Computed values

3C-SiC (F-43m), W on C's site, charge +2, W relaxed off the site by HSE06 (partly with r2SCAN force constants) + T-matrix (remark: not checked against measurements; the defect's scattering is probably a little low; a weak resonance can come from the cell's size; from a small supercell, whose images affect the defect strongly) → phonon-scattering resonance frequency f_res 3.6 THz